r2SCAN+U predicts that SrPu(PO4)2 (No. 12) has an average QTAIM charge of Sr of 1.73 e, an average QTAIM charge of Pu of 2.67 e, an average QTAIM charge of P of 3.87 e and an average QTAIM charge of O of -1.52 e.
r2SCAN gives CaLa2Rh4Ga3 (No. 115) an average QTAIM charge of Ca of 1.22 e, an average QTAIM charge of La of 1.57 e, an average QTAIM charge of Rh of -1.11 e and an average QTAIM charge of Ga of 0.02 e.